LiSrPO4 (P6_1, no. 169) by DFT-r2SCAN => energy of formation -2.9 eV per atom
CaIn2F8 (C2/m, no. 12) by DFT-r2SCAN => energy of formation -3.2 eV per atom
gamma′-V2O5 by DFT-r2SCAN => energy of formation -2.5 eV per atom [experimental value: V2O5 (Pmmn): formation enthalpy = -373 kcal/mol (298 K)]
V2SiO7 (Pa-3, no. 205) by DFT-r2SCAN => energy of formation -2.6 eV per atom
RhNbO4 (I4_1md, no. 109) by DFT-r2SCAN => energy of formation -2.1 eV per atom
Ba2Ca2SbAsO (I4mm, no. 107) by r2SCAN+rVV10 => energy of formation -2.0 eV per atom
CdCN3H6Br3 (C2/c) by r2SCAN+rVV10 => energy of formation -0.6 eV per atom
Y3IrO7 (P2_1/m, no. 11) by DFT-r2SCAN => energy of formation -2.9 eV per atom
AgAuS2 (C2/m) by r2SCAN+rVV10 => energy of formation -0.1 eV per atom
Ti4N3 (Cmmm, no. 65) by DFT-r2SCAN => energy of formation -1.8 eV per atom
Cs2CdV2O6Cl2 (Cm) by DFT-r2SCAN => energy of formation -2.3 eV per atom
Ba10(PO4)6S (P-3) by DFT-r2SCAN => energy of formation -3.1 eV per atom
CaNb4O11 (P6_322, no. 182) by DFT-r2SCAN => energy of formation -3.0 eV per atom
NiRh2Se4 (C2/m, no. 12) by DFT-r2SCAN => energy of formation -0.4 eV per atom
Na3LiP2O7 (C222_1, no. 20) by DFT-r2SCAN => energy of formation -2.5 eV per atom
BaBiO2I (Cmcm, no. 63) by DFT-r2SCAN => energy of formation -2.0 eV per atom
CrTiWO6 (P4_2nm, no. 102) by r2SCAN+U => energy of formation -2.6 eV per atom
Ag2TiF6 (P4_2/mnm, no. 136) by DFT-r2SCAN => energy of formation -2.6 eV per atom
BaMn2O3 (Immm, no. 71) by r2SCAN+U => energy of formation -2.3 eV per atom
NaAl(CO3)(OH)2 (Imma, no. 74) by DFT-r2SCAN => energy of formation -2.0 eV per atom [experimental value: formation enthalpy = -1964 kJ/mol, or -2.0355 eV/atom (dawsonite, 298.15 K)]
CrVF6 (R-3) by r2SCAN+U => energy of formation -3.1 eV per atom
RbTlH2Cl4 (I422, no. 97) by r2SCAN+rVV10 => energy of formation -1.2 eV per atom
Sr4MoO6 (C2/c) by r2SCAN+U => energy of formation -2.8 eV per atom
SmRu2CP (Cmcm, no. 63) by DFT-r2SCAN => energy of formation -0.8 eV per atom